Computed values

Formula & Symmetry & Functional & Result \\
\hline
monoclinic Be6B2O9 & C2 & r²SCAN & formation energy -2.81 eV per atom \\
hexagonal Ga4Hg2Y3 & P-62m & r²SCAN & volume 21.6 Å³ per atom \\
monoclinic GaCoLiH5 & P2_1/m & r²SCAN & volume 8.6 Å³ per atom \\
rhombohedral ZnYPO & R-3m & HSE & calculated band gap 2.06 eV \\
tetragonal Mo2KRbF6 & I422 & r2SCAN+U & largest atomic moment 2.22 μB; magnetisation 0.00 T; lead of parallel spins over the best other order -17.2 meV per magnetic atom \\
ZrPtCuIn & F-43m & r²SCAN & volume 17.2 Å³ per atom \\
hexagonal CuTi5As3 & P6_3/mcm & r²SCAN & magnetic moment 0.00 μB per atom \\
Si3O4BrCl3 & C2 & r²SCAN & electronic permittivity by r2SCAN 2.05 \\
MgCrO2 & I4/mcm & r2SCAN+U & magnetic moment 0.00 μB per atom \\
hexagonal PbYNa & P6_3/mmc & r²SCAN & volume 27.6 Å³ per atom \\
MgFe2Al5 & Pnnm & r²SCAN & largest atomic moment 1.62 μB; magnetisation 0.27 T; size of the spin polarisation at Fermi level 76 %; lead of parallel spins over the best other order 35 meV per magnetic atom \\
monoclinic VBiO3 & P2_1/c & r2SCAN+U & largest altermagnetic splitting 0.18 eV; mean altermagnetic splitting 0.044 eV; lead of the best altermagnetic order over the best other 0.0 meV per magnetic atom \\
monoclinic AgLiRbCl3 & Cc & HSE & magnetic moment 0.00 μB per atom \\
BaAg2PbS3 & P2/m & HSE & calculated band gap 1.78 eV \\
LiPbBr3 & R3c & PET-MAD, harmonic (on a structure that the potential relaxed and DFT didn't) & lowest optical phonon at Γ (negative if imaginary) by a learned potential 47 cm⁻¹; highest phonon at Γ without the LO shift by a learned potential 230 cm⁻¹; lowest phonon among the waves that double the cell (negative if imaginary) by a learned potential 22 cm⁻¹; most imaginary phonon (negative, or 0 if there is none) by a learned potential 0 cm⁻¹; top of the phonon spectrum by a learned potential 249 cm⁻¹; mean phonon frequency by a learned potential 102 cm⁻¹ \\
orthorhombic NiNpB4 & Pbam & GGA-PBEsol & volume 9.3 Å³ per atom \\